Computed values

GeSb2Se2Te2 (space group R3m, no. 160), freestanding sheet, 2-layer slab; DFT (r2SCAN) (remark: doubtful); ionization potential (IP): 4.7 eV
rock-salt scandium mononitride(001) slab (space group Fm-3m, no. 225), 8.9 Å slab; PW91; ionization potential (IP): 3.3 eV
mercuric sulfate, freestanding sheet; revPBE+D3(BJ); ionization potential (IP): 7.3 eV
ordered Ge0.5Si0.5O2(110) slab (space group C222_1, no. 20), 5.0 Å slab; DFT-PBE; ionization potential (IP): 8.5 eV
scandium aluminate(001) slab (space group C2/m, no. 12), 6.4 Å slab; DFT (LDA); ionization potential (IP): 6.7 eV
TiSiN2O(010) slab (space group Cc, no. 9), 5.8 Å slab; DFT (LDA); ionization potential (IP): 5.6 eV
KAuCl4 (space group I4/mcm), (100) surface, 7.1 Å film; DFT (LDA); ionization potential (IP): 7.1 eV
calcium molybdate, film with its surfaces parallel to the (001) planes, thickness ~8 Å, Se replacing the outermost O atoms; DFT-PBE; ionization potential (IP): 5.6 eV
HfSn2S5Se (space group Cm, no. 8), freestanding sheet, layer count 1; PBE+D3(BJ); ionization potential (IP): 6.1 eV
magnesium tin oxide MgSn3O4 (space group I4mm, no. 107), freestanding sheet, 2-layer slab; vdW-DF-C09 (remark: doubtful); ionization potential (IP): 5.0 eV
zinc-blende gallium(III) arsenide(110) slab (space group F-43m, no. 216), 16.0 Å slab; MS2; ionization potential (IP): 5.1 eV; vs expt.: ionisation energy 5.4 eV (single crystal, (110) face, cleaved surface, photoelectric yield spectra)
alpha-cadmium sulphate(100) slab, 6.5 Å slab; DFT-PBEsol; ionization potential (IP): 7.7 eV
BiSb3SeTe5 (space group Cm, no. 8), freestanding sheet, layer count 1; PBE+D3; ionization potential (IP): 5.0 eV
Al3NPSb(010) slab (space group Cm, no. 8), 3.6 Å slab; DFT (r2SCAN); ionization potential (IP): 5.8 eV
karrooite (MgTi2O5) (space group Cmcm), (001) surface, 5.0 Å film; DFT (r2SCAN); ionization potential (IP): 6.2 eV
GaAlNP(11-20) slab (space group P3m1, no. 156), 7.0 Å slab; hybrid DFT (HSE06); ionization potential (IP): 5.7 eV
tetragonal hafnia(100) slab, 9.0 Å slab; HSE06@PBE; ionization potential (IP): 6.2 eV
ordered Sn0.5Si0.5(100) slab (space group Pmma, no. 51), H-terminated 4.2 Å slab; DFT-PBE; ionization potential (IP): 5.0 eV
Ga2AlP2As (space group P3m1), (11-20) surface, 7.9 Å film; DFT-PBE; ionization potential (IP): 5.3 eV
CaMnO3 (space group Pnma), (100) surface, 7.9 Å film; DFT-PBEsol (remark: not the ground state); ionization potential (IP): 5.5 eV
gold yttrium sulfide AuYS2 (space group P3m1, no. 156), (11-20) surface, 11.0 Å slab; DFT (r2SCAN); ionization potential (IP): 4.1 eV
SnPtS3Se (space group Pm, no. 6), freestanding sheet, layer count 1; PBE+D3(BJ) (remark: doubtful); ionization potential (IP): 6.1 eV
fergusonite yttrium niobate(110) slab (space group C2/c, no. 15), 9.6 Å slab; optB88-vdW; ionization potential (IP): 5.5 eV
B1 silver(I) chloride(110) slab, 21.2 Å slab; DFT (r2SCAN); ionization potential (IP): 5.8 eV; vs expt.: AgCl (Fm-3m): ionisation energy 7.55 eV (UPS)